Al2O3 on (110) In0.5Ga0.5As, Ga dangling bond (backed by three As) with Si in place of the Ga (charge +1; spin moment 1 μB; 1.0 Å into the In0.5Ga0.5As from the interface; nearest its centre are Si at 0.0 Å, As at 2.4 Å and As at 2.4 Å) in a stack
functional: PBEsol on HSE06 geometries
remark: atoms' shifts narrowly missed their lab check; one small model of the interface; the alloy is an ordered stand-in
initial-state As 3d binding-energy shift caused by the defect (mean over 2 atoms 2.4 Å from the defect's centre, the lower in value of 2 sorts there): 0.56 eV
initial-state As 3d binding-energy shift caused by the defect (one atom 2.4 Å from the defect's centre, the higher in value of 2 sorts there): 0.62 eV
initial-state In 3d binding-energy shift caused by the defect (mean over 2 atoms 3.9 Å from the defect's centre): 0.26 eV
initial-state O 1s binding-energy shift caused by the defect (one atom 3.9 Å from the defect's centre): 0.17 eV
initial-state Ga 2p binding-energy shift caused by the defect (one atom 4.0 Å from the defect's centre): 0.27 eV
initial-state In 3d binding-energy shift caused by the defect (mean over 2 atoms 4.1 Å from the defect's centre): 0.28 eV